| Crystal | Symmetry | Case | Functional | Result |
|---|---|---|---|---|
| BaRhSi<sub>2</sub> | R-3m, No. 166 | - | PBEsol | lowest zone-center optical phonon frequency (negative if imaginary) 102.6 cm^-1; basal-plane resistivity due to electron-phonon scattering at 300 K 40.48 μΩ·cm; phonon-limited electrical resistivity ρ<sub>c</sub> at 300 K 110.2 μΩ·cm; dimensionless electron–phonon coupling λ<sub>el</sub>-ph 0.803; electron MFP at 300 K 2.660 nm |
| PtPbS | Pca2<sub>1</sub>, No. 29 | - | PET-MAD-S 1.6 (machine-learned potential) | lowest zone-center optical phonon frequency (negative if imaginary) 64.47 cm^-1 |
| CuAg<sub>2</sub>C<sub>3</sub>N<sub>3</sub>S<sub>3</sub> | Cm, No. 8 | +1.2% biaxial strain in the (001) plane | r2SCAN | lowest zone-center optical phonon frequency (negative if imaginary) 31.82 cm^-1; mean electronic dielectric constant ε<sub>∞</sub> 3.685; long-wavelength index of refraction (isotropic average) 1.920 |
| PtPd<sub>5</sub> | Cmmm, No. 65 | - | SevenNet-l3i5 (machine-learned potential) | lowest zone-center optical phonon frequency (negative if imaginary) 109.0 cm^-1 |
| Al4NAs2Bi | I-4 | - | SevenNet-l3i5 (machine-learned potential) | lowest zone-center optical phonon frequency (negative if imaginary) 72.92 cm^-1 |
| CuGaGe | F-43m, No. 216 | - | HSE06 | lowest zone-center optical phonon frequency (negative if imaginary) 137.7 cm^-1 |
| Ca2BiNbO6 | C2/m | - | PBEsol | lowest zone-center optical phonon frequency (negative if imaginary) -78.16 cm^-1; mean electronic dielectric constant ε<sub>∞</sub> 6.083; long-wavelength index of refraction (isotropic average) 2.466 |
| AgZn<sub>2</sub>Ga | R3m, No. 160 | +2.25% shear strain between [1-100] and [11-20] | r2SCAN | lowest zone-center optical phonon frequency (negative if imaginary) 54.01 cm^-1 |